compound & space group & system & theory & remark & result \\
\hline
cubic Pt$_{3}$Pb$_{7}$ & Im$\bar{3}$m & - & DFT-r2SCAN & - & density of states within about 0.4 eV of the Fermi level 0.475 states/eV per atom \\
WPt6Cu & P4/mmm & Pd substituting for Pt (next to 4 Cu and 8 Pt), 1 in 24 & DFT-r2SCAN & - & density of states within about 0.4 eV of the Fermi level 0.668 states/eV per atom \\
Y5C & R-3m & neutral C vacancy, 24-atom cell & DFT (LDA) & - & density of states within about 0.4 eV of the Fermi level 1.377 states/eV per atom \\
monoclinic Ag$_{2}$BrCl$_{3}$ & Pm & - & optB88-vdW & - & density of states within about 0.4 eV of the Fermi level 0.655 states/eV per atom \\
Ru5CuAl6 & Immm & - & v2-sregTM & - & density of states within about 0.4 eV of the Fermi level 0.518 states/eV per atom \\
monoclinic Au$_{4}$In$_{2}$Sb & P2$_{1}$/m & - & SG4 & - & density of states within about 0.4 eV of the Fermi level 0.406 states/eV per atom \\
PdNi4AlP & P4/mmm & Ge substituting for Al, 1 in 4 & HISS & - & density of states within about 0.4 eV of the Fermi level 0.194 states/eV per atom \\
orthorhombic Sr$_{2}$Ag$_{3}$ZnAl$_{4}$ & C222 & Au substituting for Ag (4-fold site), 1/9 substitution & DFT-PBEsol & - & density of states within about 0.4 eV of the Fermi level 0.463 states/eV per atom \\
tetragonal Ru$_{2}$Al$_{3}$ & I4/mmm & Ni substituting for Al (next to 9 Al and 5 Ru), 1/27 substitution & r²SCAN-L & - & density of states within about 0.4 eV of the Fermi level 0.441 states/eV per atom \\
tetragonal La$_{2}$Ni$_{4}$GaSi$_{3}$ & P$\bar{4}$m2 & neutral Ni vacancy (site 3 of 3), simulation box of 30 atoms & DFT-r2SCAN & - & density of states within about 0.4 eV of the Fermi level 0.659 states/eV per atom \\
monoclinic Ge$_{2}$Si$_{5}$C & Cm & - & r²SCAN+D3(BJ)-ATM+SOC & - & density of states within about 0.4 eV of the Fermi level 0.055 states/eV per atom \\
rhombohedral Al$_{8}$C$_{3}$N$_{4}$ & R$\bar{3}$m & Mg substituting for Al (next to 3 C), 1/24 substitution & HISS & - & density of states within about 0.4 eV of the Fermi level 0.102 states/eV per atom \\
LaCoBN & P4/nmm & - & r²SCAN+SOC & - & density of states within about 0.4 eV of the Fermi level 0.297 states/eV per atom \\
triclinic Y$_{6}$SnP$_{2}$S$_{3}$ & P$\bar{1}$ & neutral S on the P site, simulation box of 36 atoms & DFT-r2SCAN & - & density of states within about 0.4 eV of the Fermi level 0.309 states/eV per atom \\
rhombohedral Ga$_{2}$Al$_{3}$N$_{3}$P$_{2}$ & R3m & Ge substituting for Al (next to 1 N), 1/12 substitution & DFT-r2SCAN & - & density of states within about 0.4 eV of the Fermi level 0.090 states/eV per atom \\
monoclinic AgBi$_{2}$F$_{8}$ & C2/m & neutral Bi vacancy, simulation box of 33 atoms & DFT-r2SCAN & doubtful: the average over energy may be far from the value at the Fermi level itself, and can even change the other way & density of states within about 0.4 eV of the Fermi level 0.176 states/eV per atom \\
hexagonal NbFeB$_{4}$ & P6/mmm & - & DFT (LDA) & - & density of states within about 0.4 eV of the Fermi level 0.429 states/eV per atom \\
triclinic W$_{2}$Mo$_{2}$Co & P1 & - & DFT-r2SCAN & - & density of states within about 0.4 eV of the Fermi level 0.711 states/eV per atom; spin polarisation near the Fermi level 1.98 %; largest spin moment on one atom 1.843 μB \\
trigonal YPdTl & P31m & neutral Y on the Pd site (next to 3 Tl and 6 Y), simulation box of 27 atoms & r²SCAN+SOC & - & density of states within about 0.4 eV of the Fermi level 0.563 states/eV per atom \\
C11b Ti$_{2}$Pd & - & Mn substituting for Ti, 1/18 substitution & DFT-HSE06 & - & density of states within about 0.4 eV of the Fermi level 0.520 states/eV per atom; spin polarisation near the Fermi level 0.24 %; largest spin moment on one atom 4.290 μB \\
orthorhombic TiCu$_{2}$(010) slab & Cmcm & 11.3 Å thin film & DFT-HSE06 & - & density of states within about 0.4 eV of the Fermi level 0.404 states/eV per atom \\
CaMgLa4Zn6 & I4/mmm & - & DFT-PBEsol & - & density of states within about 0.4 eV of the Fermi level 0.797 states/eV per atom; highest zone-centre vibration of the computed cell 200.9 cm⁻¹; energy of mixing from CaLa2Zn3 and MgLa2Zn3 in the P4/mmm structure -2.819 meV/atom \\
La2Pd4NiSb3 & P-4m2 & - & DFT-HSE06 & - & density of states within about 0.4 eV of the Fermi level 0.456 states/eV per atom \\
orthorhombic TiRuSi & Pnma & neutral Ti vacancy, simulation box of 24 atoms & DFT-PBEsol & doubtful: the average over energy may be far from the value at the Fermi level itself, and can even change the other way & density of states within about 0.4 eV of the Fermi level 0.687 states/eV per atom \\